Simulation summary

- ZnMn4S5 (I-4m2): DFT-r2SCAN ΔE_f -1.09 eV/atom
- C1b MnPtSn: DFT-r2SCAN ΔE_f -0.55 eV/atom
- Zn11Fe2O14 (R3m): r2SCAN+U ΔE_f -1.68 eV/atom
- La8MgCo6 (R-3): DFT-r2SCAN ΔE_f 0.05 eV/atom